First-principles data

Within mBJ, Zn2SiO4 (space group I-42m) is found to have a direction-averaged hole mass mh (harmonic mean) of 2.157 m_e.
SnCdNa2O4 (space group No. 82) was studied in TASK (remark: doubtful), where its direction-averaged hole mass mh (harmonic mean) equals 1.851 m_e.
NaCs3Se (space group No. 221) was studied in DFT-PBEsol, where its direction-averaged hole mass mh (harmonic mean) equals 1.049 m_e, its GH equals 3.84 GPa, its modulus of elasticity (Hill average) equals 9.85 GPa, its C11 equals 19.28 GPa and its C12 equals 1.62 GPa.
Within MS2, B3N2P (space group No. 119) (remark: doubtful) is found to have a direction-averaged hole mass mh (harmonic mean) of 0.318 m_e.
Within DFT-PBEsol, MgLiCsTe2 (space group No. 119) is found to have a direction-averaged hole mass mh (harmonic mean) of 1.012 m_e, a GH of 12.56 GPa, a modulus of elasticity (Hill average) of 31.05 GPa, a C11 of 43.46 GPa and a C12 of 8.27 GPa.
wurtzite-kesterite silver zinc tin sulfide was studied in AK13, where its direction-averaged hole mass mh (harmonic mean) equals 0.756 m_e.
RbSbTe2 (space group No. 166) was studied in HLE17 (remark: doubtful), where its direction-averaged hole mass mh (harmonic mean) equals 1.255 m_e.
K2MoOBr5 (space group I4mm) was studied in DFT-PBEsol, where its direction-averaged hole mass mh (harmonic mean) equals 1.806 m_e and its maximum local spin moment equals 0.440 μ_B.
Within LDA+U, sodium digermanate (Na2Ge2O5) (space group No. 12) (remark: doubtful) is found to have a direction-averaged hole mass mh (harmonic mean) of 2.540 m_e.
Within MS1, MgLa2HfO6 (space group C2/m) (remark: doubtful) is found to have a direction-averaged hole mass mh (harmonic mean) of 2.064 m_e.
Within DFT (r2SCAN), InGa5P6 (space group Pmm2) is found to have a direction-averaged hole mass mh (harmonic mean) of 0.265 m_e.
Within TASK, SnCd2Se4 (space group No. 121) is found to have a direction-averaged hole mass mh (harmonic mean) of 0.511 m_e.
ordered Pb2TeBr0.5Cl1.5 (space group No. 8) was studied in rVV10, where its direction-averaged hole mass mh (harmonic mean) equals 0.872 m_e, its GH equals 11.44 GPa, its modulus of elasticity (Hill average) equals 29.71 GPa, its highest phonon frequency at q = 0 for the cell used in the calculation equals 163.5 1/cm, its mixing energy relative to Pb2TeBr2 and Pb2TeCl2 in the R-3m structure equals 1.543 meV per atom and its Poisson's ratio νH in the Hill approximation equals 0.298.
AlInCdSe4 (space group No. 82) was studied in DFT-PBEsol, where its direction-averaged hole mass mh (harmonic mean) equals 0.300 m_e, its GH equals 16.55 GPa, its modulus of elasticity (Hill average) equals 42.39 GPa, its C11 equals 46.75 GPa and its C12 equals 20.66 GPa.
Within MGGAC, SrPbMgO2ICl (space group Cm) is found to have a direction-averaged hole mass mh (harmonic mean) of 1.109 m_e.
Within DFT (r2SCAN), CaKI2Br (space group No. 1) (remark: doubtful) is found to have a direction-averaged hole mass mh (harmonic mean) of 1.569 m_e.
Cs3PO2S2 (space group No. 44) was studied in DFT-PBEsol, where its direction-averaged hole mass mh (harmonic mean) equals 1.456 m_e.
ordered RbBa0.5Sr0.5Sb (space group No. 115) was studied in DFT (r2SCAN), where its direction-averaged hole mass mh (harmonic mean) equals 1.164 m_e.
Within optPBE-vdW, Sc2Sr3O6 (space group No. 139) is found to have a direction-averaged hole mass mh (harmonic mean) of 1.340 m_e.
In2BiCsBr6 (space group No. 146) was studied in WC, where its direction-averaged hole mass mh (harmonic mean) equals 0.909 m_e, its C11 equals 15.19 GPa, its C12 equals 15.01 GPa, its C13 equals 11.81 GPa and its C33 equals 14.55 GPa.
Within DFT (r2SCAN), Ba2BiSbO2Te3 (space group Cm) is found to have a direction-averaged hole mass mh (harmonic mean) of 0.296 m_e, a highest phonon frequency at q = 0 for the cell used in the calculation of 578.5 1/cm and a mixing energy relative to Ba2Bi2O2Te3 and Ba2Sb2O2Te3 in the C2/m structure of -0.094 meV per atom.
Within DFT-PBEsol, Ag2Al2S2TeSe (space group P1) is found to have a direction-averaged hole mass mh (harmonic mean) of 0.361 m_e, a GH of 19.04 GPa, a modulus of elasticity (Hill average) of 51.78 GPa, a Poisson's ratio νH in the Hill approximation of 0.360 and a longitudinal sound speed in the polycrystalline material of 4.272 km/s.
Within DFT (LDA), AlB4N5 (space group No. 119) (remark: doubtful) is found to have a direction-averaged hole mass mh (harmonic mean) of 0.970 m_e.
AgYTe2 (space group No. 19) was studied in DFT-PBEsol, where its direction-averaged hole mass mh (harmonic mean) equals 0.396 m_e, its GH equals 21.42 GPa, its modulus of elasticity (Hill average) equals 55.64 GPa, its Poisson's ratio νH in the Hill approximation equals 0.299 and its longitudinal sound speed in the polycrystalline material equals 3.352 km/s.